Computed values

BaAgZn3 (Fmm2) / r²SCAN / EFG V_zz (Ba) -1.02 ×10²¹ V/m² / asymmetry parameter of the electric field gradient at Ba 0.71 / Ba quadrupolar coupling magnitude 5.82 MHz / maximum barium nuclear quadrupole resonance (NQR) frequency 3.15 MHz / EFG V_zz (Ag) 4.71 ×10²¹ V/m² / asymmetry parameter of the electric field gradient at Ag 0.59
1T-PdSe2 / r2SCAN+rVV10 / EFG V_zz (Se) 4.55 ×10²¹ V/m² / asymmetry parameter of the electric field gradient at Se 0.00
Ca2La6CoRu (Fm-3m) / r²SCAN / EFG V_zz (Ca) 0.00 ×10²¹ V/m² / EFG V_zz (La) 2.41 ×10²¹ V/m² / asymmetry parameter of the electric field gradient at La 0.00 / La quadrupolar coupling magnitude 12.0 MHz / maximum lanthanum nuclear quadrupole resonance (NQR) frequency 2.57 MHz / EFG V_zz (Co) 0.00 ×10²¹ V/m²
K2Pb2Ti2O7 (P-3) / r²SCAN / EFG V_zz (K) 0.37 ×10²¹ V/m² / asymmetry parameter of the electric field gradient at K 0.00 / K quadrupolar coupling magnitude 0.544 MHz / maximum potassium nuclear quadrupole resonance (NQR) frequency 0.272 MHz / EFG V_zz (Pb) -38.7 ×10²¹ V/m² / asymmetry parameter of the electric field gradient at Pb 0.00
SrPu2H8 (C2/m) / r²SCAN / EFG V_zz (Sr) 3.38 ×10²¹ V/m² / asymmetry parameter of the electric field gradient at Sr 0.87 / Sr quadrupolar coupling magnitude 24.9 MHz / maximum strontium nuclear quadrupole resonance (NQR) frequency 3.89 MHz
Ni2Mn3Nb(PO4)6 (P1) / r2SCAN+U / EFG V_zz (Nb) 2.80 ×10²¹ V/m² / asymmetry parameter of the electric field gradient at Nb 0.59 / Nb quadrupolar coupling magnitude 21.7 MHz / maximum niobium nuclear quadrupole resonance (NQR) frequency 3.51 MHz
ZnGe12Si16P3 (P1) / r²SCAN / EFG V_zz (Zn) -4.11 ×10²¹ V/m² / asymmetry parameter of the electric field gradient at Zn 0.73 / Zn quadrupolar coupling magnitude 12.1 MHz / maximum zinc nuclear quadrupole resonance (NQR) frequency 3.36 MHz
KBO2 (R-3c) / r²SCAN / EFG V_zz (K) 0.27 ×10²¹ V/m² / asymmetry parameter of the electric field gradient at K 0.42 / K quadrupolar coupling magnitude 0.393 MHz / maximum potassium nuclear quadrupole resonance (NQR) frequency 0.202 MHz / EFG V_zz (B) 2.44 ×10²¹ V/m² / asymmetry parameter of the electric field gradient at B 0.77
Ni7SnSb2 (I4/mmm) / r²SCAN / EFG V_zz (Sn) -2.81 ×10²¹ V/m² / asymmetry parameter of the electric field gradient at Sn 0.00 / EFG V_zz (Sb) -8.29 ×10²¹ V/m² / asymmetry parameter of the electric field gradient at Sb 0.00 / Sb quadrupolar coupling magnitude 109 MHz / maximum antimony nuclear quadrupole resonance (NQR) frequency 32.6 MHz
Hf9Mo4As (P63/mmc) / r²SCAN / EFG V_zz (As) -7.08 ×10²¹ V/m² / asymmetry parameter of the electric field gradient at As 0.00 / As quadrupolar coupling magnitude 53.2 MHz / maximum arsenic nuclear quadrupole resonance (NQR) frequency 26.6 MHz
BiNb6Te8 (P-3) / r²SCAN / EFG V_zz (Bi) -28.6 ×10²¹ V/m² / asymmetry parameter of the electric field gradient at Bi 0.00 / Bi quadrupolar coupling magnitude 292 MHz / maximum bismuth nuclear quadrupole resonance (NQR) frequency 48.6 MHz / EFG V_zz (Nb) -2.83 ×10²¹ V/m² / asymmetry parameter of the electric field gradient at Nb 0.89
Ta5Nb4Pd2 (C2/m) / r²SCAN / EFG V_zz (Pd) 9.93 ×10²¹ V/m² / asymmetry parameter of the electric field gradient at Pd 0.25 / Pd quadrupolar coupling magnitude 158 MHz / maximum palladium nuclear quadrupole resonance (NQR) frequency 47.0 MHz
ordered Mg0.5Cd0.5S (R-3m) / r²SCAN / EFG V_zz (S) 0.31 ×10²¹ V/m² / asymmetry parameter of the electric field gradient at S 0.00 / S quadrupolar coupling magnitude 0.526 MHz / maximum sulfur nuclear quadrupole resonance (NQR) frequency 0.263 MHz
C19H15N3O (P-1) / r2SCAN+rVV10 / EFG V_zz (O) 17.2 ×10²¹ V/m² / asymmetry parameter of the electric field gradient at O 0.68 / O quadrupolar coupling magnitude 10.7 MHz / maximum oxygen nuclear quadrupole resonance (NQR) frequency 2.97 MHz
SrPd3P (P4/nmm) / r²SCAN / EFG V_zz (Sr) -0.69 ×10²¹ V/m² / asymmetry parameter of the electric field gradient at Sr 0.00 / Sr quadrupolar coupling magnitude 5.06 MHz / maximum strontium nuclear quadrupole resonance (NQR) frequency 0.843 MHz / EFG V_zz (P) -0.25 ×10²¹ V/m² / asymmetry parameter of the electric field gradient at P 0.00
CsNaCuAs (P21/m) / r2SCAN+rVV10 / EFG V_zz (As) 2.34 ×10²¹ V/m² / asymmetry parameter of the electric field gradient at As 0.38 / As quadrupolar coupling magnitude 17.6 MHz / maximum arsenic nuclear quadrupole resonance (NQR) frequency 8.99 MHz
BaMg4Mn6O15 (Im-3m) / r2SCAN+U / EFG V_zz (Ba) 0.00 ×10²¹ V/m² / EFG V_zz (Mg) 0.85 ×10²¹ V/m² / asymmetry parameter of the electric field gradient at Mg 0.00 / Mg quadrupolar coupling magnitude 4.09 MHz / maximum magnesium nuclear quadrupole resonance (NQR) frequency 1.23 MHz / EFG V_zz (Mn) -1.98 ×10²¹ V/m²
La2MgN (Imma) / r2SCAN+rVV10 / EFG V_zz (Mg) -0.32 ×10²¹ V/m² / asymmetry parameter of the electric field gradient at Mg 0.30 / Mg quadrupolar coupling magnitude 1.56 MHz / maximum magnesium nuclear quadrupole resonance (NQR) frequency 0.460 MHz / EFG V_zz (N) -1.60 ×10²¹ V/m² / asymmetry parameter of the electric field gradient at N 0.60
Y2IrGa3 (P63/mmc) / r²SCAN / EFG V_zz (Y) 1.62 ×10²¹ V/m² / asymmetry parameter of the electric field gradient at Y 0.00 / EFG V_zz (Ga) -7.46 ×10²¹ V/m² / asymmetry parameter of the electric field gradient at Ga 0.25 / Ga quadrupolar coupling magnitude 30.9 MHz / maximum gallium nuclear quadrupole resonance (NQR) frequency 15.6 MHz
CuTi4S8 (F-43m) / r²SCAN / EFG V_zz (Cu) 0.00 ×10²¹ V/m² / EFG V_zz (Ti) 1.60 ×10²¹ V/m² / asymmetry parameter of the electric field gradient at Ti 0.00 / Ti quadrupolar coupling magnitude 9.58 MHz / maximum titanium nuclear quadrupole resonance (NQR) frequency 2.05 MHz
O3-NaCrO2 / r2SCAN+U / EFG V_zz (Na) -1.27 ×10²¹ V/m² / asymmetry parameter of the electric field gradient at Na 0.01 / Na quadrupolar coupling magnitude 3.19 MHz / maximum sodium nuclear quadrupole resonance (NQR) frequency 1.59 MHz / EFG V_zz (Cr) 0.80 ×10²¹ V/m² / asymmetry parameter of the electric field gradient at Cr 0.29
InHfS2 (R3m) / r²SCAN / EFG V_zz (In) 16.9 ×10²¹ V/m² / asymmetry parameter of the electric field gradient at In 0.00 / In quadrupolar coupling magnitude 315 MHz / maximum indium nuclear quadrupole resonance (NQR) frequency 52.5 MHz / EFG V_zz (Hf) -5.20 ×10²¹ V/m² / asymmetry parameter of the electric field gradient at Hf 0.00
Y2IrInC (P4/mmm) / r²SCAN / EFG V_zz (C) -3.28 ×10²¹ V/m² / asymmetry parameter of the electric field gradient at C 0.00
LaY2Sn7 (Cmmm) / r²SCAN / EFG V_zz (La) 0.92 ×10²¹ V/m² / asymmetry parameter of the electric field gradient at La 0.99 / La quadrupolar coupling magnitude 4.58 MHz / maximum lanthanum nuclear quadrupole resonance (NQR) frequency 0.879 MHz / EFG V_zz (Y) 0.49 ×10²¹ V/m² / asymmetry parameter of the electric field gradient at Y 0.88